Simulation summary

r2SCAN run on C (Fd-3m), substitutional Sr dopant (SrC), q = -1, spin S = 1/2 (remark: its structure depends on the supercell's size) finished: Sr off-centering distance d_off = 0.25 angstrom
r2SCAN run on sapphire (Al2O3), Sr at the Al position (SrAl), relaxed off-site Sr configuration, -1 charge state finished: Sr off-centering distance d_off = 0.50 angstrom